Computed values

At the DD-r2SCAN level, a Bi–C defect pair (Bi_{Ge}–C_{Ge}) in diamond-cubic Ge in Fd-3m, No. 227 (in its lowest form at each charge) shows an acceptor level (0/-1) above Ev of 0.55 eV, a pressure coefficient of ε(0/-1) − EV of 17 meV/GPa and a ∂(E_CBM − ε(0/-1))/∂P of 32 meV/GPa.
At the transition-state theory with Eckart tunneling on PBE0-D3(BJ)//ωB97X-D3(BJ) level, the gas-phase reaction Mo(cyclo[CH2CHCHCHCHCHCH])(CO)2 + Si(CH3)(OSiH3)3 → Mo(cyclo[CH2CHCHCHCHCHCH])(Si(OSiH3)3)(CH3)(CO)2 (second reactant: a molecular model of a methyl; surface modeled: a low-k organosilicate) (remark: not checked against measurements) shows a log₁₀ of the rate coefficient in cm³ molecule⁻¹ s⁻¹ at 100 °C in the high-pressure limit of -20.0, a log₁₀ of the rate coefficient in cm³ molecule⁻¹ s⁻¹ at 200 °C in the high-pressure limit of -19.5, a log₁₀ of the rate coefficient in cm³ molecule⁻¹ s⁻¹ at 300 °C in the high-pressure limit of -19.1 and a log₁₀ of the rate coefficient in cm³ molecule⁻¹ s⁻¹ at 400 °C in the high-pressure limit of -18.9.
At the r2SCAN on r2SCAN+rVV10 geometries level, a C atom (bonded to 3 H and C; one of 6 alike) of intact adsorbed Mo(NtBu)2(NMe2)2 on hydroxylated (-111) surface of monoclinic HfO2 with 2.3 terminal and 2.3 bridging OH groups per nm² (coverage 0.57 per nm²) shows an atoms-in-molecules (AIM) charge on C in the ground state of 0.06 e, a net Bader charge of the core-ionized carbon atom, core-hole charge included of -1.09 e, a Bader electron gain ΔN of the adsorbate in response to core ionization (overestimates the transferred charge) of 0.13 and an initial-state ΔBE(C 1s) range across like atoms (max − min) of 0.43 eV.
According to r2SCAN, Zn2SnO4 (P4122) with Ce on 6.25% of the Zn sites (1.5×10²¹ cm⁻³) (periodic array of neutral dopants, site beside 4 O, at the undoped r2SCAN lattice, site symmetry 2, no spin-orbit coupling) (remark: not checked against measurements) has a penetration of the Fermi level into the rigid conduction band of the undoped host filled with as many electrons of 1.380 eV and a Fermi-level density of states N(EF) for the same number of electrons in rigid host bands of 2.2e+21 per eV per cm³.
According to r2SCAN, W in an interstitial position in alpha-Al2O3 in R-3c, No. 167 (net spin 0 μB at charge 0 and 1 μB at charge -1) (remark: a lower electronic state was found; one charge is never the lowest (negative U); such energies were too low in their lab check) has a vertical excitation energy from the defect level to the CBM, initial charge state -1 of 3.60 eV and a vertical emission energy for radiative hole capture at charge state -1 of 3.55 eV.
At the LC-ωPBE-D3(BJ)/SMD//B3LYP-D4 level, the reaction of the F⁻ anion with Si(OH)2F–OSi(OH)3 (model compound for SiO2) that cleaves the Si–O linkage in water (1 further explicit water, etchant at 1 mol/L, associative path) (remark: this method missed its lab check; with so few waters the barrier may be far off) shows a Gibbs free energy barrier at 25 °C (largest rise from the reactants or any preceding minimum) of 69.8 kJ mol⁻¹ and a log10 of the per-bond transition state theory rate in s⁻¹ at 25 °C in 1 M etchant of 0.6.
According to r2SCAN+rVV10, the etch step (*O)3Si(OSi(CH3)3) + HF(g) + HF(g) → (*O)3SiF + HF(g) + Si(CH3)3(OH)(g) (HF replacing OSi(CH3)3, with a second HF as the proton's relay) on TMS-functionalized amorphous SiO2 with 2.1 O-TMS groups/nm² and 2.1 OH groups/nm² (at the Si that starts bonded to O at 1.59, O at 1.61, O at 1.65 and O at 1.65 Å, whose 1.59 Å bond breaks, 1.45 nm² cell) (remark: one patch of a glass that a learned potential made; one site of one small amorphous model; the product has a lower form) has a bond length d_Si–F in the product for the bond formed in the reaction of 1.57 Å.
According to LAK on r2SCAN geometries, an O atom (bonded to 2 In and 1 Ga; 3.50 Å from the defect) at an O vacancy holding one H (charge -1; as H on metal; the missing O was bonded to 2 In and 1 Ga; nearest metals In at 1.6 Å, Ga at 1.8 Å, In at 2.5 Å, Ga at 3.1 Å and Ga at 3.3 Å) in amorphous InGaO_x (In/Ga = 1/2) (remark: such values missed their lab check; a learned potential made the glass; metals trap two of the electrons, and in HSE06 such forms are almost never as stable as charge +1) has a NQCC C_Q for ¹⁷O of 4.87 MHz.